{"compound": "InGaZnO4 (R3m) with Ti on 6.25% of the Zn sites (7.7×10²⁰ cm⁻³)", "system": "crystal with Ga and Zn in separate layers, periodic array of neutral dopants, at the undoped r2SCAN lattice, no spin-orbit coupling", "method": "r2SCAN", "remark": "not checked against measurements", "mean energy of the third-lowest Ti d level in the conduction band (above the valence band edge) [eV]": 4.64, "bottom of the third-lowest Ti d level in the conduction band (above the valence band edge) [eV]": 4.50, "top of the third-lowest Ti d level in the conduction band (above the valence band edge) [eV]": 4.76, "filling of the third-lowest Ti d level in the conduction band [%]": 0.0, "share on Ti of the third-lowest Ti d level in the conduction band [%]": 59}